Simulation summary

Crystal	Space group	System	Theory	Remark	Result
baddeleyite-type HfO<sub>2</sub>	-	Ir incorporated on the Hf sublattice (Ir<sub>Hf</sub>), spin state with total moment 0 μB for defect charge +1 and 1 μB for defect charge 0	HSE06 + one-dimensional multiphonon theory	the spin is unsure; a lower electronic state was found; the host also self-traps holes; such values missed their lab check badly, and real capture can be far faster	direct multiphonon-emission cross section for valence-band hole capture at room temperature, q = 0 3.2e-16 cm²; direct multiphonon-emission cross section for valence-band hole capture at 150 K, q = 0 3.7e-16 cm²; direct multiphonon-emission cross section for valence-band hole capture at 450 K, q = 0 3e-16 cm²; nonradiative hole capture coefficient at room temperature, direct multiphonon emission, for a centre initially in charge state 0 2.1e-09 cm³/s; E<sub>a</sub> of the hole-capture cross-section σ<sub>p</sub>(T) around 300 K (initial charge state q = 0) 0.00 eV
wurtzite GaN	P6<sub>3</sub>mc	vacancy–As complex (V<sub>Ga</sub>–As<sub>N</sub>), spin state with total moment 1 μB for defect charge -2 and 0 μB for defect charge -3	HSE06 + one-dimensional multiphonon theory	such values missed their lab check badly, and real capture can be far faster	σ<sub>n</sub> (direct multiphonon, 300 K, q = -2) 2.3e-19 cm²; σ<sub>n</sub> (direct multiphonon, 150 K, q = -2) 2.6e-20 cm²; σ<sub>n</sub> (direct multiphonon, 450 K, q = -2) 6.2e-19 cm²; direct multiphonon rate coefficient for electron capture at room temperature into the defect with initial charge q = -2 6e-12 cm³/s; E<sub>σ</sub> for electron capture near 300 K, initial charge state q = -2 0.07 eV
InGaZnO<sub>4</sub>	P2/m	N incorporated on the O sublattice (N<sub>O</sub>), with an ordered cation distribution, O site with local environment 3 In + 1 Zn, mean neighbour distance 2.12 Å, net spin moment 1 μB when the charge is +4 and 2 μB when it is +3, in a metastable geometry when it is +3	r2SCAN + one-dimensional multiphonon theory with HSE06 coupling	it has rearranged away from the named sites; one charge is never the lowest (negative U); an unsure charge correction; from an extrapolated curve; near or past the s-wave limit, so it only shows fast capture; such values missed their lab check badly, and real capture can be far faster	σ<sub>n</sub> (direct multiphonon, 300 K, q = +4) 1e-11 cm²
beta-Si<sub>3</sub>N<sub>4</sub>	-	Ta incorporated on the Si sublattice (Ta<sub>Si</sub>), spin state with total moment 0 μB for defect charge +1 and 1 μB for defect charge 0	HISS + one-dimensional multiphonon theory with HSE06 coupling	from an extrapolated curve; other routes probably dominate; such values missed their lab check badly, and real capture can be far faster	σ<sub>n</sub> (direct multiphonon, 300 K, q = +1) 1.5e-24 cm²
4H-SiC	-	vacancy–Ga complex (V<sub>C</sub>–Ga<sub>Si</sub>), hk configuration, Si(h) and C(k) sites, total magnetic moment 0 μ_B for q = +1 and 1 μ_B for q = 0	DD-r2SCAN + one-dimensional multiphonon theory with HSE06 coupling	other routes probably dominate; such values missed their lab check badly, and real capture can be far faster	direct multiphonon-emission cross section for valence-band hole capture at room temperature, q = 0 1.3e-24 cm²